At the r2SCAN+rVV10 level, the reaction Si-H* + AlMe2(OiPr) → Si-AlMe(OiPr)* + CH4 (ligand exchange on a hydrogen-ended surface) on 2×1-reconstructed Si(100) with each dimer atom terminated by one H (1.18 nm² surface cell) (remark: not checked against measurements) shows an activation barrier relative to the adsorbed state of 1.08 eV, a transition-state energy relative to the separated reactants of 0.53 eV, an Ea,rev (from adsorbed products) of 1.52 eV and an overall energy barrier including desorption (largest rise from any state to a later one) of 1.08 eV.
At the rev-vdW-DF2 on r2SCAN+rVV10 geometries level, the reaction Si-O + HCl → Si-Cl + H-O of one molecule with one Si-O bond in amorphous phase of SiO2 (for the bond with the lowest-lying transition state identified) (remark: barely checked against measurements; a learned potential made the glass; probably about 0.2 eV too low, to judge by coupled cluster on molecules; a higher saddle may lie on the way) shows an energy barrier relative to the most stable pre-reaction complex at the bond of 0.85 eV.